{"compound": "CuRuO4", "space_group": "Pnc2, orthorhombic", "method": "r2SCAN meta-GGA", "width of the hyperbolic energy window [eV]": 0.00, "C* (CIE L*C*h)": 12, "CIE 1976 lightness (L*)": 77, "CIELAB a*": 3, "b* (yellowness/blueness)": 12, "plasma energy (minimum over polarisation directions) [eV]": 1.52}
{"compound": "Hf2Si", "space_group": "I4/mcm, tetragonal", "method": "the Boltzmann equation for a metal (on r²SCAN's electron-phonon coupling, with PBEsol's spin-orbit correction)", "electron λ_mfp (300 K, r2SCAN, any SOC correction applied) [nm]": 10.1, "intrinsic (phonon-limited) resistivity ρ_e-ph at T = 300 K (r²SCAN plus SOC correction, if any) [uOhm cm]": 24.37, "r2SCAN resistivity of a square wire of width 8 nm at 300 K, including any spin-orbit correction [uOhm cm]": 23.0, "electron Drude lifetime τ_D at T = 300 K from r2SCAN, with spin–orbit correction if any [fs]": 16.7, "resistivity along the most resistive direction divided by that along the least resistive (r²SCAN, any spin-orbit correction included)": 2.38, "phonon-limited resistivity at 300 K along the most conductive direction (r2SCAN, with any spin-orbit correction) [uOhm cm]": 14.95}
{"compound": "AgCdInS3", "space_group": "Cm, monoclinic", "method": "r²SCAN+rVV10", "density [g/cc]": 4.86, "E_hull (compound itself excluded from the hull) [meV/atom]": 20, "cohesive energy per atom [eV/atom]": 3.34}
{"compound": "Cu2ZnSiTe2S2", "space_group": "C2, monoclinic", "method": "derived from AMSET without the carriers' screening of phonons (r²SCAN's bands fitted to HSE06's, with spin-orbit coupling), and from the phonons' Boltzmann equation (r²SCAN+rVV10)", "zT_max (n-type, 300 K, calculated κ_lat)": 0.0522}